Q: What does r²SCAN give for MgZnSiO4 (space group #10)?
A: The formation enthalpy is -2.54 eV atom⁻¹.

Task: estimate the r²SCAN result for Zr3Pd4Sb2As2 (space group #121).
Answer: formation enthalpy -0.81 eV atom⁻¹